[DFT (PBEsol)] Al2Ga2GeO8 (space group C2/m, #12), (001) facet, 22.9-Å-thick slab: surface energy = 1.55 J m⁻²
[SCAN] chalcopyrite silver aluminum telluride, (110) facet, 13.2-Å-thick slab (remark: doubtful: it includes the strain energy of another functional's geometry): surface energy = 0.32 J m⁻²
[DFT (PBEsol)] BSbO4 (space group I41/amd), (110) surface, 6.7 Å film: surface energy = 1.21 J m⁻²
[PBE+D3(BJ)] Al4Li5 (space group P-3m1, #164), (10-10) facet, 7.7-Å-thick slab (remark: doubtful: it includes the strain energy of another functional's geometry): surface energy = 1.19 J m⁻²
[r2SCAN meta-GGA] Co2PtSi6 (space group Immm, #71), (001) facet, 11.5-Å-thick slab: surface energy = 1.95 J m⁻²
[DFT (PBE)] Ni2Ge (dinickel germanide) (space group Pnma, #62), (001) facet, 7.3-Å-thick slab: surface energy = 1.55 J m⁻²
[DFT (PBEsol)] Nb2HfCN2 (space group Immm, #71), (001) facet, 4.7-Å-thick slab: surface energy = 2.56 J m⁻²
[BLYP] corundum-type Ti2O3 (space group R-3c), (10-11) surface, 8.3 Å film (remark: doubtful: it includes the strain energy of another functional's geometry): surface energy = 1.46 J m⁻²
[DFT (PBEsol)] FeB-type TiSi (space group Pnma), (100) surface, 6.5 Å film: surface energy = 2.55 J m⁻²
[DFT (PBE)] Al2CuAg (space group Imm2, #44), (100) facet, 7.3-Å-thick slab: surface energy = 0.91 J m⁻²
[DFT (PBE)] WTi (space group P2_1/m, #11), (001) facet, 20.5-Å-thick slab (remark: doubtful: it includes the strain energy of another functional's geometry): surface energy = 2.51 J m⁻²
[PBE+D3] KF (potassium fluoride) (space group Fm-3m, #225), (001) facet, 13.5-Å-thick slab: surface energy = 0.33 J m⁻²